{"compound": "the reaction Ni(EtCp)2* → Ni(EtCp)* + (EtCp)* on Ni/Si-terminated NiSi(111) precovered with 3.9 CH3 per nm²", "system": "1.54 nm² cell", "method": "rev-vdW-DF2", "remark": "this method missed its lab check on clean surfaces' barriers; a lower path may have been missed; DFT didn't follow the whole path", "activation barrier from the adsorbed reactant [eV]": 1.23}
{"compound": "intermediate complex in the ligand exchange NbH2Cl3 + BH3 → NbH3Cl2 + BH2Cl in the gas phase", "system": "singlet, with both the reactant and the product bonds", "method": "ωB97X-D3(BJ)", "B-Cl distance (bond that the reaction forms) [Å]": 1.92, "B-Cl Mayer bond order (bond that the reaction forms)": 0.83}
{"compound": "C vacancy near the interface of nitrided SiO2 on the polar faces of 4H-SiC", "system": "0.8 Å into the 4H-SiC from interface 2, the C face, (000-1), of 4H-SiC against nitrided SiO2, at a site bonded to 1 O + 3 Si", "method": "HSE06", "remark": "one site in one model", "net spin moment (charge state +1) [μB]": 1, "shortest distance across the vacancy, O-Si (charge state +1) [Å]": 1.68, "largest Hirshfeld spin of one atom, on Si (charge state +1) [μB]": 0.26}
{"compound": "gas-phase addition Mo((CH3)3CN)2Cl2 + SiH4 → Mo((CH3)3CNH)((CH3)3CN)(SiH3)Cl2", "method": "ωB97X-D3(BJ)", "reaction entropy at 298 K and 1 bar [J/(mol K)]": -152.3, "zero-point contribution to the reaction enthalpy [kJ/mol]": 17.6}